Simulation summary

formula; symmetry; case; theory; εs
Li2CsI3; P-4m2; at 4 GPa; DFT-r2SCAN; 4.9
ZnAlAsS; R3m; +3% biaxial strain in the (10-10) plane; DFT-r2SCAN; 10.4